{"formula": "Ti4RhCo", "sg": "P4/mmm", "case": "(110) surface, 8.5 Å film", "xc": "r²SCAN+rVV10", "net moment [μB per atom]": 0.24}